Computed values

Formula	System	Theory	Conduction band minimum below the vacuum level [eV]
boron monoselenide	2D form	hybrid DFT (HSE06)	2.62